DFT results

According to PBE+D3(BJ), InGaP2 (P3m1, no. 156) (remark: doubtful: it includes the strain energy of another functional's geometry) has a ΔE_f of -0.26 eV per atom.
At the rSCAN level, Sr2TiNbO6 (P4/mmm, no. 123) (remark: doubtful: it includes the strain energy of another functional's geometry) shows a ΔE_f of -3.27 eV per atom.
At the PBE+D3 level, an ultrathin sheet of InSbTe3 (R3m, no. 160) (1 layer) (remark: doubtful: it includes the strain energy of another functional's geometry) shows a ΔE_f of -0.13 eV per atom.
At the LDA level, Sc3AlN4 (Pm-3m, no. 221) shows a ΔE_f of -2.11 eV per atom.
According to TPSS, ScVGe2 (Pmn21) (remark: doubtful: it includes the strain energy of another functional's geometry) has a ΔE_f of -0.50 eV per atom.
According to PBE, YAuSn (P63mc, no. 186) has a ΔE_f of -0.84 eV per atom.
According to SevenNet-l3i5 (machine-learned potential), BaSrHf2O6 (Cmmm, no. 65) has a ΔE_f of -3.37 eV per atom.
According to r2SCAN+rVV10, a sheet of 1T-SnSe2 (P-3m1) (1 layer) (remark: doubtful: it includes the strain energy of another functional's geometry) has a ΔE_f of -0.37 eV per atom.
According to LDA, Ga3Al2As3Sb2 (I-4m2, no. 119) (remark: doubtful: it includes the strain energy of another functional's geometry) has a ΔE_f of -0.24 eV per atom.
At the MACE-MPA-0 (machine-learned potential) level, Cd3SeTe2 (I-4m2) shows a ΔE_f of -0.53 eV per atom.
According to rev-vdW-DF2, Nb3WS3Se4Te (Cm, no. 8) has a ΔE_f of -0.86 eV per atom.
According to r²SCAN, In3AlGaP5 (Cm) (remark: doubtful: it includes the strain energy of another functional's geometry) has a ΔE_f of -0.47 eV per atom.
According to MACE-MPA-0 (machine-learned potential), Zr3V (Fm-3m) has a ΔE_f of 0.17 eV per atom.
According to PBE, Sr2HfTiO6 (I4/m, no. 87) has a ΔE_f of -3.27 eV per atom.
According to PET-OMat-S+D3(BJ) (machine-learned potential), Sc3In2AlN6 (P2/m, no. 10) has a ΔE_f of -1.16 eV per atom.
At the r²SCAN level, Ni2GeSi (P21, no. 4) shows a ΔE_f of -0.20 eV per atom.
According to PBEsol, KLaTi2O6 (I-42m, no. 121) has a ΔE_f of -3.13 eV per atom.
According to LAK, EuVSe4 (I41/amd, no. 141) (remark: doubtful: it includes the strain energy of another functional's geometry) has a ΔE_f of -0.96 eV per atom.
According to PBE, Co10AgPd3 (Pm, no. 6) has a ΔE_f of 0.14 eV per atom.
At the LDA level, WIrO4 (P21/c, no. 14) (remark: doubtful: it includes the strain energy of another functional's geometry) shows a ΔE_f of -1.74 eV per atom.
At the LDA level, CdHgSTe (P3m1, no. 156) shows a ΔE_f of -0.31 eV per atom.
According to WC, TiSn3O8 (P3m1, no. 156) (remark: doubtful: it includes the strain energy of another functional's geometry) has a ΔE_f of -1.69 eV per atom.
According to rev-vdW-DF2, an ultrathin sheet of Sn2Pt2S4TeSe3 (remark: doubtful: it includes the strain energy of another functional's geometry) has a ΔE_f of -0.27 eV per atom.
At the SCAN level, Nb3BC (Pmc21, no. 26) (remark: doubtful: it includes the strain energy of another functional's geometry) shows a ΔE_f of -0.48 eV per atom.
At the r2SCAN+D3(BJ) level, In2TeSe (Cm, no. 8) shows a ΔE_f of -0.54 eV per atom.
According to PBE, FeCoMn2 (F-43m, no. 216) has a ΔE_f of 0.07 eV per atom.
At the r2SCAN+rVV10 level, TiV2MoO8 (P-1, no. 2) (remark: doubtful: it includes the strain energy of another functional's geometry) shows a ΔE_f of -2.70 eV per atom.
According to LDA, MgZnSi2O6 (Cm, no. 8) (remark: doubtful: it includes the strain energy of another functional's geometry) has a ΔE_f of -2.83 eV per atom.
At the r2SCAN+rVV10 level, PbGe4C5 (R3m, no. 160) (remark: doubtful: it includes the strain energy of another functional's geometry) shows a ΔE_f of 0.62 eV per atom.
According to PBE, Li2TaNbO6 (R3, no. 146) has a ΔE_f of -2.67 eV per atom.
At the PBE+D3(BJ) level, Bi4S3Te3 (C2/m, no. 12) shows a ΔE_f of -0.33 eV per atom.
According to PBEsol, Co4SiGe3 (Im-3m, no. 229) has a ΔE_f of -0.19 eV per atom.